DFT (r2SCAN) predicts that Ta impurity at the (10-12) symmetric tilt boundary with [1-210] tilt axis in hexagonal close-packed Ru (solute on the most highly compressed Ru site, 0.69 nm² of boundary per solute atom) (remark: this method missed its lab check) has a segregation energy relative to a substitutional site in bulk Ru (negative = favorable segregation) of 0.07 eV.